DFT results

- Ni4Nb4Si7 (space group I4/mmm): r²SCAN net spin moment 0.00 Bohr magnetons per atom
- K4MnF6 (space group R-3c): r2SCAN+U (remark: the magnetic order is undecided) net spin moment 0.45 Bohr magnetons per atom
- Hf3Sc5N8 (space group R-3m): r²SCAN net spin moment 0.00 Bohr magnetons per atom
- GdNiSi2 (space group Cmcm): r²SCAN net spin moment 0.00 Bohr magnetons per atom
- Co4FeMn3 (space group P4/mmm): r²SCAN net spin moment 2.14 Bohr magnetons per atom
- HgMgSe2 (space group P-4m2): r2SCAN+rVV10 net spin moment 0.00 Bohr magnetons per atom
- AlSc3O6 (space group Ia-3): r2SCAN+rVV10 net spin moment 0.00 Bohr magnetons per atom
- stannite HgCu2SiTe4 (space group I-42m): r²SCAN net spin moment 0.00 Bohr magnetons per atom
- MnHg7Cu16Ge8S32 (space group Cm): r²SCAN (remark: the magnetic order is undecided) net spin moment 0.08 Bohr magnetons per atom
- AlCa2Ge2 (space group Immm): r²SCAN net spin moment 0.00 Bohr magnetons per atom
- BaCuScTe3 (space group Cmcm): r²SCAN net spin moment 0.00 Bohr magnetons per atom
- Mn2CrSbO6 (space group R3): r2SCAN+U+rVV10 net spin moment 0.00 Bohr magnetons per atom
- AgLa3N (space group Cmcm): r²SCAN net spin moment 0.00 Bohr magnetons per atom
- Ta4GeB (space group P4/mcc): r²SCAN net spin moment 0.00 Bohr magnetons per atom
- Cu16Mg7CrSn8Te32 (space group I222): r2SCAN+rVV10 (remark: the magnetic order is undecided) net spin moment 0.06 Bohr magnetons per atom
- HfTe4 (space group P21/m): r2SCAN+rVV10 net spin moment 0.00 Bohr magnetons per atom
- Hf2AsTe2 (space group R-3m): GGA-PBEsol net spin moment 0.00 Bohr magnetons per atom
- Al9Ni2Ba (space group P6/mmm): r²SCAN net spin moment 0.00 Bohr magnetons per atom
- BaPd2Sb2 (space group P4/nmm): r²SCAN net spin moment 0.00 Bohr magnetons per atom
- AgSb2S3Cl (space group P21/m): r²SCAN net spin moment 0.00 Bohr magnetons per atom
- GaLa2Se (space group Cmcm): r²SCAN net spin moment 0.00 Bohr magnetons per atom
- Y3C (space group C2/m): rev-vdW-DF2 net spin moment 0.00 Bohr magnetons per atom
- maricite NaNiPO4 (space group Pnma): r2SCAN+U net spin moment 0.00 Bohr magnetons per atom
- In3Sr7O2 (space group Cmmm): r²SCAN (remark: the magnetic order is undecided) net spin moment 0.02 Bohr magnetons per atom